First-principles data

* Si: silicon with 3 B added and 1 Si removed, in charge state −1, structure 6246b9: PBEsol energy relative to the starting structure 0.09 eV